| Crystal | Functional | Remark | Result |
|---|---|---|---|
| F-43m InP(110) on P42/mnm GeO2(110) | r2SCAN+rVV10 with HSE06 band edges | - | valence band discontinuity ΔEv (positive if higher in the film) 2.32 eV; conduction band discontinuity ΔEc (positive if higher in the film) -0.0487 eV |
| monoclinic Ga4GeO8 (20-1)/orthorhombic Ba3P4 (010) heterointerface | r2SCAN+rVV10 with HSE06 band edges | - | valence band discontinuity ΔEv (positive if higher in the film) -3.80 eV; conduction band discontinuity ΔEc (positive if higher in the film) -0.618 eV |
| cubic SrCl2 (110)/cubic GaAs (110) heterointerface | r2SCAN+rVV10 with HSE06 band edges | - | valence band discontinuity ΔEv (positive if higher in the film) -3.43 eV; conduction band discontinuity ΔEc (positive if higher in the film) 1.91 eV |
| orthorhombic PdSe2 (001)/cubic Ge (100) heterointerface | r2SCAN+rVV10 with HSE06 band edges | - | valence band discontinuity ΔEv (positive if higher in the film) -0.529 eV |
| Fm-3m K2O(111) on Fm-3m Na2S(111) | r2SCAN+rVV10 with HSE06 band edges | - | valence band discontinuity ΔEv (positive if higher in the film) 1.22 eV; conduction band discontinuity ΔEc (positive if higher in the film) 0.846 eV |
| chalcopyrite MgGeP2 (001)/monoclinic BiSe2 (100) heterointerface | r2SCAN+rVV10 with HSE06 band edges | - | valence band discontinuity ΔEv (positive if higher in the film) -0.187 eV; conduction band discontinuity ΔEc (positive if higher in the film) 0.954 eV |
| tetragonal BaTiO3 (110)/cubic Si (110) heterointerface, coincidence cell 2 | r2SCAN+rVV10 with HSE06 band edges | - | valence band discontinuity ΔEv (positive if higher in the film) -2.86 eV; conduction band discontinuity ΔEc (positive if higher in the film) -0.696 eV |
| F-43m SiGe(110) on F-43m ScAuSn(110) | r2SCAN+rVV10 with HSE06 band edges | - | valence band discontinuity ΔEv (positive if higher in the film) -0.478 eV; conduction band discontinuity ΔEc (positive if higher in the film) 0.374 eV |
| I4/mmm PbF4(001) on R-3m LiCoO2(10-14) | r2SCAN+rVV10 with HSE06 band edges | - | valence band discontinuity ΔEv (positive if higher in the film) -1.67 eV; conduction band discontinuity ΔEc (positive if higher in the film) -2.17 eV |
| hexagonal MoSe2 (0001)/trigonal MgAl2C2 (0001) heterointerface | r2SCAN+rVV10 with HSE06 band edges | - | valence band discontinuity ΔEv (positive if higher in the film) -0.753 eV; conduction band discontinuity ΔEc (positive if higher in the film) -1.88 eV |
| tetragonal Bi2OS2 (001)/tetragonal NdOBr (001) heterointerface | r2SCAN+rVV10 with HSE06 band edges | 4f levels left out | valence band discontinuity ΔEv (positive if higher in the film) 2.05 eV; conduction band discontinuity ΔEc (positive if higher in the film) -2.50 eV |
| PbFCl-type BaHBr (101)/cubic ZnSe (110) heterointerface | r2SCAN+rVV10 with HSE06 band edges | - | valence band discontinuity ΔEv (positive if higher in the film) -1.23 eV; conduction band discontinuity ΔEc (positive if higher in the film) 0.505 eV |
| monoclinic SrBi2O4 (100)/orthorhombic YAlO3 (001) heterointerface | r2SCAN+rVV10 with HSE06 band edges | - | valence band discontinuity ΔEv (positive if higher in the film) 0.595 eV; conduction band discontinuity ΔEc (positive if higher in the film) -3.23 eV |
| Immm Na2PtO2(001) on I-42d CuGaSe2(110) | r2SCAN+rVV10 with HSE06 band edges | - | valence band discontinuity ΔEv (positive if higher in the film) 0.717 eV; conduction band discontinuity ΔEc (positive if higher in the film) 2.54 eV |
| orthorhombic ScAlN2 (010) [wurtzite (10-10)]/orthorhombic KNbO3 (010) heterointerface, coincidence cell 2 | r2SCAN+rVV10 with HSE06 band edges | - | valence band discontinuity ΔEv (positive if higher in the film) 1.81 eV; conduction band discontinuity ΔEc (positive if higher in the film) 2.72 eV |
| TiO2 (110) (P42/mnm)/orthorhombic PtO2 (100) heterointerface, coincidence cell 2 | r2SCAN+rVV10 with HSE06 band edges | - | valence band discontinuity ΔEv (positive if higher in the film) -0.792 eV; conduction band discontinuity ΔEc (positive if higher in the film) 0.469 eV |
| P-AuBr (001)/cubic NaF (100) heterointerface, coincidence cell 2 | r2SCAN+rVV10 with HSE06 band edges | - | valence band discontinuity ΔEv (positive if higher in the film) 2.86 eV; conduction band discontinuity ΔEc (positive if higher in the film) -3.47 eV |
| tetragonal InGaSb2 (112) [zincblende (110)]/trigonal HfS2 (0001) heterointerface | r2SCAN+rVV10 with HSE06 band edges | - | valence band discontinuity ΔEv (positive if higher in the film) 1.84 eV; conduction band discontinuity ΔEc (positive if higher in the film) 0.104 eV |
| C2/c LiTa3O8(010) on P63mc ZnO(10-10) | r2SCAN+rVV10 with HSE06 band edges | - | valence band discontinuity ΔEv (positive if higher in the film) -1.57 eV; conduction band discontinuity ΔEc (positive if higher in the film) 0.814 eV |
| trigonal Cs2PtC2 (11-20)/rhombohedral Al2O3 (01-12) heterointerface | r2SCAN+rVV10 with HSE06 band edges | - | valence band discontinuity ΔEv (positive if higher in the film) 3.53 eV; conduction band discontinuity ΔEc (positive if higher in the film) -3.15 eV |
| tetragonal Cu2ZnGeS4 (001)/ferroelectric orthorhombic ZrO2 (100) heterointerface | r2SCAN+rVV10 with HSE06 band edges | - | valence band discontinuity ΔEv (positive if higher in the film) 3.42 eV; conduction band discontinuity ΔEc (positive if higher in the film) -0.422 eV |
| orthorhombic ScAlN2 (100) [wurtzite (11-20)]/enargite Cu3AsS4 (110) heterointerface | r2SCAN+rVV10 with HSE06 band edges | - | valence band discontinuity ΔEv (positive if higher in the film) -1.59 eV; conduction band discontinuity ΔEc (positive if higher in the film) 1.65 eV |
| Fd-3m Ge(100) on I41/amd BaCu2O2(001) | r2SCAN+rVV10 with HSE06 band edges | - | valence band discontinuity ΔEv (positive if higher in the film) 1.63 eV; conduction band discontinuity ΔEc (positive if higher in the film) -0.285 eV |
| Pmn21 Cu2CdSiSe4(010) on I-42d CuGaSe2(101) | r2SCAN+rVV10 with HSE06 band edges | - | valence band discontinuity ΔEv (positive if higher in the film) -0.354 eV; conduction band discontinuity ΔEc (positive if higher in the film) -0.144 eV |
| cubic InP (100)/tetragonal BaWO4 (001) heterointerface | r2SCAN+rVV10 with HSE06 band edges | - | valence band discontinuity ΔEv (positive if higher in the film) 4.14 eV; conduction band discontinuity ΔEc (positive if higher in the film) -0.690 eV |
| cubic Xe (100)/cubic GaAs (100) heterointerface, coincidence cell 2 | r2SCAN+rVV10 with HSE06 band edges | - | valence band discontinuity ΔEv (positive if higher in the film) -3.37 eV; conduction band discontinuity ΔEc (positive if higher in the film) 2.29 eV |
| cubic GeTe (100)/orthorhombic CaSO4 (010) heterointerface, coincidence cell 2 | r2SCAN+rVV10 with HSE06 band edges | - | valence band discontinuity ΔEv (positive if higher in the film) 4.14 eV; conduction band discontinuity ΔEc (positive if higher in the film) -3.80 eV |
| Fm-3m SrCl2(111) on P-3m1 SrMg2Bi2(0001) | r2SCAN+rVV10 with HSE06 band edges | - | valence band discontinuity ΔEv (positive if higher in the film) -4.96 eV; conduction band discontinuity ΔEc (positive if higher in the film) 1.12 eV |
| monoclinic XeF4 (11-1)/zircon-type ZrSiO4 (110) heterointerface | r2SCAN+rVV10 with HSE06 band edges | - | valence band discontinuity ΔEv (positive if higher in the film) -0.471 eV; conduction band discontinuity ΔEc (positive if higher in the film) -2.31 eV |
| InSe (0001) (P63/mmc)/tetragonal CdZnTe2 (100) [zincblende (110)] heterointerface | r2SCAN+rVV10 with HSE06 band edges | - | valence band discontinuity ΔEv (positive if higher in the film) -0.398 eV; conduction band discontinuity ΔEc (positive if higher in the film) -0.806 eV |
| tetragonal Cu2ZnGeS4 (110)/cubic InP (110) heterointerface | r2SCAN+rVV10 with HSE06 band edges | - | valence band discontinuity ΔEv (positive if higher in the film) -0.597 eV; conduction band discontinuity ΔEc (positive if higher in the film) -0.317 eV |
| cubic Cs2SnCl6 (110)/cuprite Cu2O (110) heterointerface | r2SCAN+rVV10 with HSE06 band edges | - | valence band discontinuity ΔEv (positive if higher in the film) -2.04 eV; conduction band discontinuity ΔEc (positive if higher in the film) -0.0720 eV |